Crystal	Space group	Case	Method	Remark	E_surf [J/m2]
sphalerite (ZnS)	-	(110) surface, slab thickness = 13.3 Å	PET-OMat-S+D3(BJ) (machine-learned potential)	-	0.69
(001)-oriented rutile CrO2 surface	-	slab thickness = 7.2 Å	PBEsol	-	1.79
TiNbSi4	Amm2	(010) surface, 7.0 Å film	PBEsol	-	2.06
(101)-oriented CoSn2 surface	I4/mcm, #140	slab thickness = 4.1 Å	LDA	doubtful: it includes the strain energy of another functional's geometry	1.08
(11-20)-oriented MgGeN2 surface	P3m1, #156	slab thickness = 12.8 Å	MACE-MPA-0 (machine-learned potential)	-	1.21
(110)-oriented NiCuAl surface	I4mm, #107	slab thickness = 12.3 Å	LDA	doubtful: it includes the strain energy of another functional's geometry	1.98
rock-salt ScN	Fm-3m	(001) surface, 13.4 Å film	SevenNet-0 (machine-learned potential)	-	1.11
(11-20)-oriented Ga2BAs3 surface	P3m1, #156	slab thickness = 7.7 Å	PBEsol	doubtful: it includes the strain energy of another functional's geometry	0.52